Simulation summary

According to r²SCAN, Cu$_6$ZnAl$_5$ (Immm, orthorhombic) has an electrons per atom (filled shells, Cu 3d) of 9.7, a band centre from the Fermi level (filled shells, Cu 3d) of -4.56 eV, an electrons per atom (filled shells, Zn 3d) of 10, a band centre from the Fermi level (filled shells, Zn 3d) of -8.41 eV, an electrons per atom (filled shells, Al 3p) of 2.7 and a band centre from the Fermi level (filled shells, Al 3p) of -4.86 eV.
At the r²SCAN level, PtAs (P-3m1, trigonal) shows an electrons per atom (filled shells, Pt 5d) of 8.8, a band centre from the Fermi level (filled shells, Pt 5d) of -3.57 eV, an electrons per atom (filled shells, As 4s) of 1.7, a band centre from the Fermi level (filled shells, As 4s) of -11.40 eV, an electrons per atom (filled shells, As 4p) of 3.3 and a band centre from the Fermi level (filled shells, As 4p) of -4.08 eV.
At the r2SCAN+rVV10 level, B1 potassium bromide shows an electrons per atom (filled shells, K 3p) of 6.0, a band centre from the valence band top (filled shells, K 3p) of -11.42 eV, an electrons per atom (filled shells, Br 4p) of 5.8 and a band centre from the valence band top (filled shells, Br 4p) of -0.50 eV.
At the r²SCAN level, Na$_3$Ce$_2$PuS$_6$ (C2/m, monoclinic) shows an electrons per atom (filled shells, S 3p) of 4.8 and a band centre from the valence band top (filled shells, S 3p) of -3.17 eV.
At the r²SCAN level, L21 SmAg2In shows an electrons per atom (filled shells, In 5p) of 2.6 and a band centre from the Fermi level (filled shells, In 5p) of -2.23 eV.
At the r2SCAN+rVV10 level, Cs$_2$SnPoSe$_2$ (C2/m, monoclinic) shows an electrons per atom (filled shells, Cs 5p) of 6.0, a band centre from the valence band top (filled shells, Cs 5p) of -8.28 eV, an electrons per atom (filled shells, Sn 5s) of 1.3, a band centre from the valence band top (filled shells, Sn 5s) of -7.62 eV, an electrons per atom (filled shells, Sn 5p) of 2.1 and an electrons per atom (filled shells, Po 6p) of 4.7.
At the r2SCAN+rVV10 level, C$_4$H$_8$BF$_4$LiO (P2$_1$/c, monoclinic) shows an electrons per atom (filled shells, O 2p) of 4.4, a band centre from the valence band top (filled shells, O 2p) of -3.16 eV, an electrons per atom (filled shells, F 2p) of 5.6 and a band centre from the valence band top (filled shells, F 2p) of -4.70 eV.
At the r²SCAN level, ScMg$_2$Co$_9$ (R-3m, rhombohedral) shows an electrons per atom (filled shells, Sc 3d) of 1.9, a band centre from the Fermi level (filled shells, Sc 3d) of -2.43 eV, an electrons per atom (filled shells, Co 3d) of 7.8 and a band centre from the Fermi level (filled shells, Co 3d) of -2.79 eV.
At the r2SCAN+rVV10 level, C$_{10}$H$_{10}$Cl$_2$N$_2$OS (P-1, triclinic) shows an electrons per atom (filled shells, N 2p) of 3.6, a band centre from the valence band top (filled shells, N 2p) of -6.40 eV, an electrons per atom (filled shells, S 3p) of 4.4, a band centre from the valence band top (filled shells, S 3p) of -1.37 eV, an electrons per atom (filled shells, Cl 3p) of 5.1 and a band centre from the valence band top (filled shells, Cl 3p) of -2.89 eV.
At the r²SCAN level, Sc2Pt3 (Fdd2) shows an electrons per atom (filled shells, Sc 3d) of 1.8, a band centre from the Fermi level (filled shells, Sc 3d) of -2.93 eV, an electrons per atom (filled shells, Pt 5d) of 9.0 and a band centre from the Fermi level (filled shells, Pt 5d) of -3.55 eV.
At the r2SCAN+rVV10 level, BSeF (C2/m, monoclinic) shows an electrons per atom (filled shells, B 2p) of 1.4, a band centre from the valence band top (filled shells, B 2p) of -4.68 eV, an electrons per atom (filled shells, Se 4p) of 4.0, a band centre from the valence band top (filled shells, Se 4p) of -2.81 eV, an electrons per atom (filled shells, F 2p) of 5.4 and a band centre from the valence band top (filled shells, F 2p) of -6.27 eV.
At the r2SCAN+rVV10 level, Rb$_2$SiOS$_2$ (C2/m, monoclinic) shows an electrons per atom (filled shells, Rb 4p) of 6.0, a band centre from the valence band top (filled shells, Rb 4p) of -9.85 eV, an electrons per atom (filled shells, Si 3p) of 1.5, a band centre from the valence band top (filled shells, Si 3p) of -5.24 eV, an electrons per atom (filled shells, O 2p) of 5.1 and a band centre from the valence band top (filled shells, O 2p) of -4.01 eV.
At the r²SCAN level, La$_4$NiAg$_3$ (P4/mmm, tetragonal) shows an electrons per atom (filled shells, Ag 4d) of 9.7 and a band centre from the Fermi level (filled shells, Ag 4d) of -5.10 eV.
At the r²SCAN level, Y$_4$Rh$_5$In (P4/mmm, tetragonal) shows an electrons per atom (filled shells, In 5p) of 2.0 and a band centre from the Fermi level (filled shells, In 5p) of -3.50 eV.
At the r²SCAN level, Ba$_4$AgAu$_3$ (Pm, monoclinic) shows an electrons per atom (filled shells, Ba 5p) of 6.0, a band centre from the Fermi level (filled shells, Ba 5p) of -14.35 eV, an electrons per atom (filled shells, Ag 4d) of 9.9, a band centre from the Fermi level (filled shells, Ag 4d) of -5.03 eV, an electrons per atom (filled shells, Au 5d) of 9.8 and a band centre from the Fermi level (filled shells, Au 5d) of -4.59 eV.
According to r²SCAN, Ca$_2$ScRh$_5$B$_2$ (P4/mbm, tetragonal) has an electrons per atom (filled shells, Sc 3d) of 1.7, a band centre from the Fermi level (filled shells, Sc 3d) of -1.99 eV, an electrons per atom (filled shells, Rh 4d) of 8.4, a band centre from the Fermi level (filled shells, Rh 4d) of -2.56 eV, an electrons per atom (filled shells, B 2p) of 2.4 and a band centre from the Fermi level (filled shells, B 2p) of -4.07 eV.